DFT results

compound	symmetry	method	remark	result
C4F12P2	P-1	DFT (LDA)	doubtful	reciprocal of the direction-averaged inverse hole effective mass 3.065 m_e
RbNaO	R-3m	DFT (PBEsol)	doubtful: it relaxed to a cell whose proportions differ from the given one's by over 8%	reciprocal of the direction-averaged inverse hole effective mass 7.146 m_e; arithmetic mean of the Voigt and Reuss shear moduli 5.10 GPa; VRH Young's modulus 12.37 GPa; c11 38.57 GPa; c12 7.77 GPa
CdZn4SSe4	R3m	DFT (r2SCAN)	-	reciprocal of the direction-averaged inverse hole effective mass 0.410 m_e
CsHSe	P21/m	DFT (r2SCAN)	-	reciprocal of the direction-averaged inverse hole effective mass 1.024 m_e
RbMgAsBr5Cl	P1	DFT (PBEsol)	doubtful	reciprocal of the direction-averaged inverse hole effective mass 6.400 m_e
YSbV2O8	P2	DFT (PBEsol)	doubtful	reciprocal of the direction-averaged inverse hole effective mass 1.870 m_e
Ga3AlBP5	R3m	vdW-DF3-opt1	-	reciprocal of the direction-averaged inverse hole effective mass 0.246 m_e
SrCa2PbTe3Se	Pm	r2SCAN-L	-	reciprocal of the direction-averaged inverse hole effective mass 0.681 m_e; energy of mixing ΔE_mix (reference states: SrCa2PbTe4 and SrCa2PbSe4, both in space group P2/m) 19.07 meV per atom
Sr3Y2O6	I4/mmm	DFT (r2SCAN)	-	reciprocal of the direction-averaged inverse hole effective mass 1.431 m_e
In2Ga2S3Te	P3m1	r2SCAN+D3(BJ)	-	reciprocal of the direction-averaged inverse hole effective mass 0.286 m_e
HgPb2I3Cl	Cm	DFT (PBEsol)	-	reciprocal of the direction-averaged inverse hole effective mass 0.916 m_e; arithmetic mean of the Voigt and Reuss shear moduli 2.54 GPa; VRH Young's modulus 6.38 GPa; frequency of the highest optical mode at Γ in the computed cell 148.3 cm⁻¹; ν (Hill average) 0.254; longitudinal sound speed in the polycrystalline material 1.184 km s⁻¹
Sr3Bi2Se4Te2	R-3m	mTASK	-	reciprocal of the direction-averaged inverse hole effective mass 0.673 m_e
Cs4Cd2SnSi	Amm2	OFR2	doubtful: the gap is so narrow that the bands may be inverted	reciprocal of the direction-averaged inverse hole effective mass 0.570 m_e
RbSnP	R3m	HLE17	-	reciprocal of the direction-averaged inverse hole effective mass 0.579 m_e
Rb4KAgTe2H2	I4/mmm	BLYP	-	reciprocal of the direction-averaged inverse hole effective mass 0.603 m_e; arithmetic mean of the Voigt and Reuss shear moduli 8.71 GPa; VRH Young's modulus 21.42 GPa; frequency of the highest optical mode at Γ in the computed cell 1250 cm⁻¹; ν (Hill average) 0.230; longitudinal sound speed in the polycrystalline material 2.647 km s⁻¹
HfTeH2	R3m	optB88-vdW	-	reciprocal of the direction-averaged inverse hole effective mass 0.272 m_e; arithmetic mean of the Voigt and Reuss shear moduli 60.20 GPa; VRH Young's modulus 148.6 GPa; c11 199.5 GPa; c12 53.51 GPa
BaSn2Te3	P-3m1	AM05	-	reciprocal of the direction-averaged inverse hole effective mass 0.177 m_e
Ga4BP5	R3m	DFT (r2SCAN)	-	reciprocal of the direction-averaged inverse hole effective mass 0.233 m_e
K2Mg2PSb	P4mm	DFT (PBEsol)	doubtful	reciprocal of the direction-averaged inverse hole effective mass 0.555 m_e
Tl2SBr6	Fm-3m	DFT (LDA)	doubtful	reciprocal of the direction-averaged inverse hole effective mass 0.883 m_e
InPS3	Immm	r2SCAN+SOC	doubtful	reciprocal of the direction-averaged inverse hole effective mass 0.882 m_e
LiAg3In2Cl6	C2	WC	-	reciprocal of the direction-averaged inverse hole effective mass 1.205 m_e
TlCdRhI6	P312	DFT (r2SCAN)	-	reciprocal of the direction-averaged inverse hole effective mass 0.951 m_e
BeHg2TeSe2	Cmc21	optPBE-vdW	doubtful: the gap is so narrow that the bands may be inverted	reciprocal of the direction-averaged inverse hole effective mass 0.255 m_e
Rb2Zn2OSeS	Cm	DFT (LDA)	-	reciprocal of the direction-averaged inverse hole effective mass 0.625 m_e; frequency of the highest optical mode at Γ in the computed cell 668.2 cm⁻¹
Al4Se3S3	P1	AM05	-	reciprocal of the direction-averaged inverse hole effective mass 1.181 m_e; energy of mixing ΔE_mix (reference states: Al2Se3 and Al2S3, both in space group Cc) 5.464 meV per atom
HfPb2GeO8	Cmm2	MGGAC	-	reciprocal of the direction-averaged inverse hole effective mass 1.839 m_e
BeHgS2	P-4m2	DFT (r2SCAN)	-	reciprocal of the direction-averaged inverse hole effective mass 0.359 m_e
CdZn7S5Se3	P3m1	DFT (r2SCAN)	-	reciprocal of the direction-averaged inverse hole effective mass 0.457 m_e
Pb5Se4Te	I4/mmm	BEEF-vdW	-	reciprocal of the direction-averaged inverse hole effective mass 0.166 m_e
ScVO4	P2/c	r2SCAN+D3(BJ)-ATM	-	reciprocal of the direction-averaged inverse hole effective mass 1.439 m_e
barium aluminum tantalate (Ba2AlTaO6)	Fm-3m	DFT (LDA)	doubtful	reciprocal of the direction-averaged inverse hole effective mass 1.181 m_e